First-principles data

formula; symmetry; system; method; remark; result
Ni4 cluster adsorbed on monolayer MoTe2; -; no reaction with the surface; rev-vdW-DF2; "the same calculation in r2SCAN+rVV10 missed its lab check; an atom lies within the surface; rests on an intact structure that is metastable against reacting with the surface; the flat form isn't level"; heaped or upright form energy, taken relative to the flat-lying form 1.28 eV
gaseous Ge2H6; -; name: digermane; binary-encounter-Bethe (BEB) theory on Hartree-Fock orbitals with an ωB97M-V threshold; this method missed its lab check; peak electron-impact total ionization cross section (TICS) 9.33 Å²
ordered Hf0.5Zr0.5O2; Pc, No. 7; Sc substituting for Hf (ScHf), polar orthorhombic phase, Hf and Zr in alternate (001) planes, charge +1, spin 1, about C1 symmetry, nucleus: Zr with 7 O at 2.10 to 2.24 Å, 2.16 Å from the atom with the most spin; HSE06; "a lower, rearranged state exists; the isotropic part lacks core polarization"; ⁹¹Zr anisotropic hyperfine coupling constant b (A∥ = a + 2b) 0.29 MHz
SiC (silicon carbide); P6_3mc, No. 186; interstitial copper at a (0001) triple Shockley-type stacking fault, (5,3) in Zhdanov notation,, 4H polytype, Zhdanov notation read towards the Si face, charge state +1; r2SCAN (VASP); -; "Bader charge of Cu at the lowest-energy site near the middle of the fault 0.3 e; d_min(Cu-C) at the lowest-energy site near mid-fault 1.966 Å"
zinc-blende GaAs; F-43m; As on Ga's site next to interstitial H, charge 0, spin 1/2, about C3v symmetry, nucleus: As with 3 Ga at 2.43 Å, 4.06 Å from the atom with the most spin; HSE06; "this charge is never the stable one; rough, as it's sensitive to the k-mesh"; "arsenic-75 quadrupolar coupling constant CQ -36.8 MHz; electric field gradient asymmetry parameter 0.00"
pristine Rh(111); -; "O atom (bonded to C; O-C 1.18 Å; one of 4 alike) of intact adsorbed dicobalt hexacarbonyl tert-butylacetylene, at a coverage of 1.01/nm²"; r2SCAN ΔSCF on r2SCAN+rVV10 geometries; "not checked against measurements; partly dissociated, with a bond stretched by over 18%; at best metastable, as a reacted form is lower"; "ΔEB(O 1s) + Φ(adsorbate-free surface), relative to gaseous Co2(CO)6(HC≡CtBu), O bonded to C -3.46 eV; initial-state part of the O 1s shift (relative to O bonded to C in gaseous CCTBA, after adding the adsorbate-free surface's work function) -0.85 eV; final-state (screening) part of the O 1s shift (relative to O bonded to C in gaseous CCTBA, after adding the adsorbate-free surface's work function) -2.61 eV"
MgO(111) bearing 13.1 bridging OH per nm²; -; band of the O-H stretch of OH bonded to three Mg (2 modes per cell) at the reacting site after the step O-H* + Hf(NMe2)4 → O-Hf(NMe2)3* + HNMe2, simulation cell of 0.9 nm²; rev-vdW-DF2; "such values missed their lab check in r2SCAN+rVV10; the product may have lower forms"; intensity-weighted band center in the harmonic approximation 3737 1/cm
hydroxylated β-Ga2O3(010), with 5.8 terminal OH and 5.8 bridging OH per nm²; -; reaction O-H* + SiCl4 → O-SiCl3* + HCl (first ligand exchange), simulation cell of area 1.37 nm²; transition-state theory on HSE06-D3(BJ)//r2SCAN+rVV10; "r2SCAN+rVV10 missed its lab check on barriers; a higher saddle may lie on the way; other bonds change too"; "base-10 log of the elementary-step rate constant, in s⁻¹, from the adsorbed initial state at 100 °C 2.9; base-10 log of the elementary-step rate constant, in s⁻¹, from the adsorbed initial state at 200 °C 5.5; base-10 log of the elementary-step rate constant, in s⁻¹, from the adsorbed initial state at 300 °C 7.2; base-10 log of the elementary-step rate constant, in s⁻¹, from the adsorbed initial state at 400 °C 8.3"